Computed values

At the PET-OMat-S (machine-learned potential) level, Ta2NbCN2 (Imm2) (+2% biaxial strain in the (001) plane) shows a volume per atom of 12.1 Å3/atom.
According to DFT-PBE, As3GaIn2 (I-4m2) (remark: doubtful) has an elastic constant C44 of 36.21 GPa, a Poisson's ratio ν_H in the Hill approximation of 0.276, an empirically predicted hardness H_V of 4.118 GPa, a longitudinal acoustic velocity (polycrystalline average) of 4.096 km s⁻¹, a polycrystalline shear wave velocity of 2.279 km s⁻¹ and a Debye characteristic temperature from elastic data of 249.9 K.
According to DFT-PBE, Au2Ca2Pb (P4/mbm) (uniaxially strained by +2% along [110]) has a DOS near E_F (about ±0.2 eV) of 0.436 states/eV per atom and a σ (uniaxial, tension positive) of 1.214 GPa.
According to BLYP, NaNbO2S (P4/mmm) (P = 15 GPa) (remark: doubtful) has an electron band mass of 0.21 m₀.
At the SevenNet-0 (machine-learned potential) level, KO6ScZr2 (Pmm2) shows a formation energy of -3.02 eV/atom.
At the DFT-PBE level, a 2D sheet of Pt3S2Se6Sn shows an ionization potential (IP) of 5.45 eV.
At the DFT (LDA) level, ordered Ga0.5Al0.5Sb (P-4m2) (uniaxially strained by +3% along [110]) shows an E(ε) − E(0) of 5.020 meV/atom and a σ (uniaxial, tension positive) of 1.955 GPa.
At the DFT-PBEsol level, bismuth niobate (P-4m2) (remark: doubtful) shows an electron band mass of 0.69 m₀.
According to DFT-PBEsol, BIn2N5Sc2 (R3m) has a volume per atom of 10.6 Å3/atom.
According to rigid-ion Morse (force field), TiSi3O8 (R-3m) (-2.25% biaxial strain in the (11-20) plane, other dimensions held) has an E(ε) − E(0) of -8.684 meV/atom and a mean in-plane stress σ_∥ (positive = tensile) of 0.869 GPa.
At the DFT-PBEsol level, GeNiPtSi (Pmc2_1) shows a cell length a of 3.516 Å, a unit-cell edge length b of 5.894 Å, a lattice constant c of 5.414 Å, a volumetric mass density of 10.49 g/cm^3, a nearest-neighbor distance averaged over all atoms of 2.342 Å and a min. Si–1NN distance of 2.331 Å.
According to PBEsol+U, a 2D sheet of GeRhSnTe6V (remark: doubtful) has an ionization potential (IP) of 4.90 eV.
At the PET-MAD-S 1.6 (machine-learned potential) level, ordered In0.5Sc0.5N (P3m1) (fixed InAlN2 cell) shows a Hill-averaged shear modulus G_H of 30.93 GPa, a VRH Young's modulus of 89.15 GPa, an elastic constant C11 of 313.9 GPa, an elastic constant C12 of 232.7 GPa, an elastic constant C13 of 224.6 GPa and an elastic constant C33 of 284.0 GPa.
At the DFT-PBEsol level, cadmium sulphide (P6_3mc) (fixed CdSe cell) shows a calculated lowest direct band-gap energy E_dir of 0.793 eV. When unstrained CdS (wurtzite, P63mc) is measured, the band gap is 2.42 eV (at Γ).
According to SCC-DFTB (tight binding), hcp Ag (P63/mmc) (started as hcp) has a calculated VBM–CBM gap of 0.00 eV. In the lab, Ag (Fm-3m) shows a band gap of 0 eV (a metal, no gap).
According to DFT-r2SCAN, B1 lead(II) sulfide (uniaxially strained by +1.6% along [001]) has a volumetric mass density of 7.387 g/cm^3, a nearest-neighbor distance averaged over all atoms of 2.978 Å, a min. Pb–1NN distance of 2.978 Å, a distance from lead to the furthest atom in its first coordination sphere of 3.031 Å and a strain averaged over the two transverse directions of -0.176 %. Experiment gives unstrained PbS (cubic, Fm-3m) a density of 7.5 g/cm³.
At the PBE+rVV10L level, MoSe2Te2W (P-6m2) (uniaxially strained by +0.75% along [1-100]) (remark: doubtful) shows a hole eff. mass (directional harmonic avg.) of 0.966 m₀.
At the PBEsol+D3 level, CGeSn2 (Pmm2) shows a formation energy of 0.60 eV/atom.
According to MACE-MPA-0 (machine-learned potential), CdHgSTe (R3m) has a volume per atom of 31.9 Å3/atom.
According to DFT-PBE, AlNi6Sn2 (P-62m) has an elastic constant C33 of 155.7 GPa and an elastic constant C44 of 45.28 GPa.
According to DFT-PBE, LaCrGe3 (P63/mmc) (-1.5% uniaxial strain along [11-20]) has a strain averaged over the two transverse directions of 0.352 %.
At the DFT-PBEsol level, Co2PtSi6 (P-3m1) shows a formation energy of -0.57 eV/atom.
According to DFT-PBEsol, CrMoO6 (P4mm) has a volumetric mass density of 3.776 g/cm^3, a nearest-neighbor distance averaged over all atoms of 1.710 Å, a cell length a of 5.066 Å and a Cr-site bond length averaged over the 5 nearest neighbours of 1.739 Å.
At the DFT-PBE level, ordered Ge0.5Si0.5O2 (P2_1) ((001) plane strained biaxially by +1.5%, remaining dimensions unchanged) shows an electron band mass of 0.60 m₀.
According to HSE06@PBE, W2SSe3 (P2/m) (+2% biaxial strain in the (001) plane, other dimensions held) has a calculated VBM–CBM gap of 1.23 eV.
At the GFN1-xTB (tight binding) level, SiGe (P3m1) (-1% biaxial strain in the (10-10) plane) shows an E(ε) − E(0) of 2.209 meV/atom and a mean in-plane stress σ_∥ (positive = tensile) of -1.543 GPa.
According to DFT-r2SCAN, CGe2Pb (P3m1) has a DOS near E_F (about ±0.2 eV) of 0.468 states/eV per atom.
According to DFT-PBEsol, FeNi2Pt (Pmmm) has a magnetization M of 1.07 μB/atom.
At the SCAN level, SrBi (Cmcm) shows a DOS near E_F (about ±0.2 eV) of 0.742 states/eV per atom and an average electron speed at the Fermi level of 4.333 10⁵ m/s.
At the DFT-PBEsol level, a sheet of Bi3SbTe6 (+0.8% biaxial strain in its plane) shows an electron affinity (EA) of 4.54 eV.
According to DFT-PBE, GeMgN4Sn2 (C2) has a min. Ge–1NN distance of 1.908 Å and a distance from germanium to the furthest atom in its first coordination sphere of 2.159 Å.
At the LAK level, MoAg (Cmmm) (-1% uniaxial strain along [001]) shows a DOS near E_F (about ±0.2 eV) of 0.728 states/eV per atom, an E(ε) − E(0) of 0.400 meV/atom and a σ (uniaxial, tension positive) of -1.210 GPa.